DFT results

## BaNa4P2 (space group R-3m)
r2SCAN+rVV10 results
density: 2.77 g/cm³
energy above competing phases: 19 meV/atom
cohesive energy: 2.65 eV/atom